DFT results

We ran r²SCAN on the zirconium molybdenum carbide ZrMoC2 (space group R3m, No. 160) and found that its volume is 14.4 Å³/atom.
When TaMo6 (space group R-3m) is calculated with GGA-PBEsol, the volume is 15.6 Å³/atom.
When the tin silicide Sn2Si3 (space group Imm2, No. 44) (at 3 gigapascals) is calculated with rMS-RPBEl, the density of states within about 0.2 eV of the Fermi level is 0.060 states/eV per atom.
When hcp elemental silver (space group P63/mmc, No. 194) (+2% isotropic strain within the (11-20) plane) is calculated with HSEsol, the theoretical band gap is 0.00 eV. In experiments on unstrained Ag (phase not stated), the band gap is 0 eV (a metal, no gap).
We ran HSEsol on NbWAl intermetallic (space group Imma, No. 74) and found that its density of states within about 0.2 eV of the Fermi level is 0.478 states/eV per atom.
We ran DD-RSH-CAM on CsNaLi4AsP (space group Pmm2, No. 25) and found that its theoretical band gap is 1.28 eV.
When the rubidium niobium selenide RbNbSe3 (space group Cmc21, No. 36) (+2% isotropic strain within the (001) plane) is calculated with SOGGA11 (remark: doubtful: it relaxed to a cell whose proportions differ from the given one's by over 8%; without LO-TO splitting), the highest zone-center phonon is 318 cm-1.
We ran LDA on HgBeZn2S2Se2 (space group P2, No. 3) and found that its formation energy is -0.65 eV/atom.
When the lithium magnesium zirconium selenide Li2MgZrSe4 (space group P2/m, No. 10) is calculated with r²SCAN, the lattice constant a is 6.684 Å, the lattice constant b is 3.869 Å, the lattice constant c is 6.759 Å, the density is 4.471 g/cm³, the mean distance to the nearest neighbour is 2.710 Å and the β of the conventional cell is 108.9 °.
When WTiC2 (space group R-3m) is calculated with vdW-DF3-opt1, the density of states within about 0.2 eV of the Fermi level is 0.310 states/eV per atom and the mean Fermi velocity is 6.024 10⁵ m/s.
When Ba2Pd2Ag intermetallic (space group C2/m, No. 12) is calculated with AM05, the volume is 25.8 Å³/atom.
We ran r²SCAN on Ag2HgGeTe4 (space group I-42m, No. 121) (+0.5% isotropic strain within the (100) plane) and found that its volume is 32.4 Å³/atom.